Computed values

Formula & Symmetry & Theory & ΔE_f [eV atom⁻¹] \\
\hline
NbW9 & P4/mmm & DFT-r2SCAN & 0.0 \\